Formula  Case  Theory  Si–Ge distance for the bond formed in the reaction, in the product [Å]  F–Ge distance for the bond formed in the reaction, in the product [Å]
bare Ge(001)-2×1 surface  reaction SiF4(g) → SiF3* + F* (dissociative adsorption; the two halves go to the two atoms of one dimer) at whichever two nearby dimer atoms give the lowest path (bare Ge and bare Ge), 2.56 nm² cell  r2SCAN+rVV10  2.34  1.76